Calculated properties

Ba4Ir6O19 (I23) by r2SCAN => states at the Fermi level 0.28 per eV per atom
TmMn₆Sn₆ (No. 191) by r2SCAN => states at the Fermi level 0.51 per eV per atom
Y₄TiCo₅ (No. 123) by r2SCAN => states at the Fermi level 0.47 per eV per atom
LaRhAl5 (P4/mmm) by r2SCAN => states at the Fermi level 0.25 per eV per atom